First-principles data

tetragonal Nb2FeNiSn2 (I-42d) was studied in r2SCAN, where its phonon free energy at 50 K equals 36 meV per atom, its phonon free energy at 100 K equals 33 meV per atom, its phonon free energy at 200 K equals 18 meV per atom, its phonon free energy at 298 K equals -8 meV per atom, its phonon free energy at 600 K equals -128 meV per atom and its phonon free energy at 1000 K equals -348 meV per atom.
triclinic CaLa2FeO6 (P-1) was studied in r2SCAN+U, where its phonon free energy at 50 K equals 59 meV per atom, its phonon free energy at 100 K equals 57 meV per atom, its phonon free energy at 200 K equals 46 meV per atom, its phonon free energy at 298 K equals 27 meV per atom, its phonon free energy at 600 K equals -69 meV per atom and its phonon free energy at 1000 K equals -251 meV per atom.